DFT results

crystal	symmetry	case	method	remark	E_surf [J m⁻²]
RbLi6TaO6	R-3m	(12-32) surface	r2SCAN+rVV10	-	0.98
(101)-oriented BaAg₂GeS₄ surface	I-42m, tetragonal	-	r2SCAN+rVV10	-	0.62
Li₂Au₄In₃ intermetallic	C2/m, monoclinic	(001) surface	r2SCAN	-	0.56
Ni₃Sn intermetallic	P6₃/mmc, hexagonal	(10-10) surface, ISPIN = 1	PBEsol	-	1.59
MgZn₂As₂ (magnesium zinc arsenide)	P-3m1, trigonal	(20-21) surface	r2SCAN+rVV10	-	0.71
Ga₃O₃(PO₄)	R3m, rhombohedral	(01-11) surface	r2SCAN	-	1.47
NaHgGe (sodium mercury germanide)	P2₁/c, monoclinic	(10-1) surface	r2SCAN	-	0.40
Hf₃SnN (hafnium tin nitride)	Cmcm, orthorhombic	(130) surface	r2SCAN	-	1.42
(100)-oriented BaBiBS₄ surface	C2/m, monoclinic	-	r2SCAN+rVV10	-	0.27
La₃YO₆ (lanthanum yttrium oxide)	R-3, rhombohedral	(12-32) surface	r2SCAN	-	1.08
In8Rh(PF6)7F6	P1	(01-1) surface	r2SCAN	-	0.07
MgCuIn	F-43m	(331) surface	r2SCAN+rVV10	-	1.10
Lu₃Ni₆Si₂ (lutetium nickel silicide)	Im-3m, cubic	(211) surface, ISPIN = 1	r2SCAN	-	2.10
(001)-oriented Zr₃BS₃ surface	P2₁/m, monoclinic	-	r2SCAN	-	0.36
(21-31)-oriented BaSr₇Al₁₂O₂₄Se₂ surface	R3m, rhombohedral	-	r2SCAN	-	1.33
TaTe₅ (tantalum telluride)	Cmcm, orthorhombic	(041) surface	r2SCAN	-	0.06
BaAgIn4	Cmcm	(100) surface	r2SCAN	-	0.55
TaRhGa intermetallic	P6₃/mmc, hexagonal	(21-30) surface	r2SCAN	-	2.17
(10-1)-oriented HfGe₁₁N₁₆ surface	Pm, monoclinic	-	r2SCAN	may be polar	1.72
Mn₃FeSi₄ (manganese iron silicide)	R3, rhombohedral	(11-20) surface	r2SCAN	-	1.78
LiSr₃TaO₆ (lithium strontium tantalum oxide)	R-3c, rhombohedral	(11-20) surface	r2SCAN	-	1.07
Nd₃Fe₃Sc₂O₁₂ (neodymium iron scandium oxide)	Ia-3d, cubic	(100) surface	r2SCAN+U	-	1.39
Li₁₂Ag₆In intermetallic	R-3, rhombohedral	(10-11) surface	r2SCAN	-	0.69
CaNi₃Al₂ intermetallic	Cmmm, orthorhombic	(100) surface, ISPIN = 1	r2SCAN	-	1.53
ZrWSi	Pnma	(112) surface	PBEsol	-	2.64
BaAl₂Si₂ (barium aluminum silicide)	I4/mmm, tetragonal	(103) surface	r2SCAN	-	0.61
NbB₃ (niobium boride)	C2/c, monoclinic	(001) surface	r2SCAN	-	1.39
(110)-oriented columbite-type CdTa₂O₆ surface	-	-	r2SCAN+rVV10	-	1.27
(010)-oriented N₂S₃O₅ surface	P2₁/c, monoclinic	-	r2SCAN+rVV10	-	0.15
(0001)-oriented Zr₂AsTe₂ surface	R-3m, rhombohedral	-	r2SCAN+rVV10	-	0.19
(100)-oriented face-centered cubic Rh surface	-	-	r2SCAN	-	2.67
Th₅Co₂ intermetallic	C2/c, monoclinic	(310) surface, ISPIN = 1	r2SCAN	-	1.26